T2-phase Nb5GeB2, spin-orbit: if heavy by DFT (r2SCAN) -> logarithmic average phonon frequency ω_log in r2SCAN, including any spin-orbit correction 25.8 meV, λ⟨ω²⟩ (r2SCAN, with any SOC correction) 240 meV²
Nb4C3 (C2/m), spin-orbit: if heavy by DFT (r2SCAN) -> logarithmic average phonon frequency ω_log in r2SCAN, including any spin-orbit correction 30.0 meV, clean-limit λL (r2SCAN, SOC-corrected where applicable) 55 nm, coherence length ξ of the defect-free superconductor from r2SCAN, with any correction for spin-orbit interaction 416 nm, superconducting gap variation across the Fermi surface (r2SCAN, SOC-corrected where applicable) 71 %, λ⟨ω²⟩ (r2SCAN, with any SOC correction) 794 meV², defect-free depairing current density jdp 8 MA/cm²
LaRhCd3 (Pnma), spin-orbit: if heavy by DFT (r2SCAN) -> logarithmic average phonon frequency ω_log in r2SCAN, including any spin-orbit correction 6.5 meV, clean-limit λL (r2SCAN, SOC-corrected where applicable) 74 nm, coherence length ξ of the defect-free superconductor from r2SCAN, with any correction for spin-orbit interaction 274 nm, superconducting gap variation across the Fermi surface (r2SCAN, SOC-corrected where applicable) 39 %, λ⟨ω²⟩ (r2SCAN, with any SOC correction) 55 meV²
Li5CuAl2 (R3m), spin-orbit: if heavy by DFT (r2SCAN) -> logarithmic average phonon frequency ω_log in r2SCAN, including any spin-orbit correction 19.5 meV, clean-limit λL (r2SCAN, SOC-corrected where applicable) 38 nm, coherence length ξ of the defect-free superconductor from r2SCAN, with any correction for spin-orbit interaction 412 nm, superconducting gap variation across the Fermi surface (r2SCAN, SOC-corrected where applicable) 35 %, λ⟨ω²⟩ (r2SCAN, with any SOC correction) 366 meV²
SrLa2Ga6 (P6/mmm), spin-orbit: if heavy by DFT (r2SCAN) -> logarithmic average phonon frequency ω_log in r2SCAN, including any spin-orbit correction 11.0 meV, clean-limit λL (r2SCAN, SOC-corrected where applicable) 78 nm, coherence length ξ of the defect-free superconductor from r2SCAN, with any correction for spin-orbit interaction 1849 nm, λ⟨ω²⟩ (r2SCAN, with any SOC correction) 69 meV²
La3ZnO (Cmcm), spin-orbit: if heavy by DFT (r2SCAN) -> logarithmic average phonon frequency ω_log in r2SCAN, including any spin-orbit correction 8.8 meV, clean-limit λL (r2SCAN, SOC-corrected where applicable) 90 nm, coherence length ξ of the defect-free superconductor from r2SCAN, with any correction for spin-orbit interaction 97 nm, superconducting gap variation across the Fermi surface (r2SCAN, SOC-corrected where applicable) 41 %, λ⟨ω²⟩ (r2SCAN, with any SOC correction) 106 meV²
Y2Cu2Si3 (Cmcm), spin-orbit: if heavy by DFT (r2SCAN) -> logarithmic average phonon frequency ω_log in r2SCAN, including any spin-orbit correction 20.3 meV, twice the first moment of the Eliashberg function α²F(ω) 196 meV²
ScTi4N5 (R-3m), spin-orbit: if heavy by DFT (r2SCAN) -> logarithmic average phonon frequency ω_log in r2SCAN, including any spin-orbit correction 34.2 meV, clean-limit λL (r2SCAN, SOC-corrected where applicable) 46 nm, coherence length ξ of the defect-free superconductor from r2SCAN, with any correction for spin-orbit interaction 53 nm, superconducting gap variation across the Fermi surface (r2SCAN, SOC-corrected where applicable) 36 %, λ⟨ω²⟩ (r2SCAN, with any SOC correction) 1196 meV²
Ti8C3N4 (R-3m), spin-orbit: if heavy by DFT (r2SCAN) -> logarithmic average phonon frequency ω_log in r2SCAN, including any spin-orbit correction 41.1 meV, λ⟨ω²⟩ (r2SCAN, with any SOC correction) 730 meV²
Y2AgAl3 (R-3m), spin-orbit: if heavy by DFT (r2SCAN) -> logarithmic average phonon frequency ω_log in r2SCAN, including any spin-orbit correction 18.1 meV, clean-limit λL (r2SCAN, SOC-corrected where applicable) 50 nm, coherence length ξ of the defect-free superconductor from r2SCAN, with any correction for spin-orbit interaction 5062 nm, λ⟨ω²⟩ (r2SCAN, with any SOC correction) 161 meV²
Sc2TiN3 (P-3m1), spin-orbit: if heavy by DFT (r2SCAN) -> logarithmic average phonon frequency ω_log in r2SCAN, including any spin-orbit correction 40.0 meV, clean-limit λL (r2SCAN, SOC-corrected where applicable) 53 nm, coherence length ξ of the defect-free superconductor from r2SCAN, with any correction for spin-orbit interaction 1668 nm, λ⟨ω²⟩ (r2SCAN, with any SOC correction) 822 meV², thermodynamic critical field Hc at 0 K 3 mT
V3C2 (R-3m), spin-orbit: if heavy by DFT (r2SCAN) -> logarithmic average phonon frequency ω_log in r2SCAN, including any spin-orbit correction 39.0 meV, λ⟨ω²⟩ (r2SCAN, with any SOC correction) 780 meV², defect-free depairing current density jdp 0.00 MA/cm²